compound & symmetry & method & remark & ω$_{max}$(Γ) [cm-1] \\
\hline
In6PAs5 & C222 & GFN1-xTB (tight binding) & without LO-TO splitting & 326 \\
Pd4Zn3Al & I4/mmm & HSE06 & without LO-TO splitting & 271 \\
AuCd2InS4 & I-42m & PET-MAD-S 1.6+D3(BJ) (machine-learned potential) & without LO-TO splitting & 311 \\
Cs2TeO4 & I4/mmm & SevenNet-0 (machine-learned potential) & doubtful: it relaxed to a cell whose proportions differ from the given one's by over 8%; without LO-TO splitting & 661 \\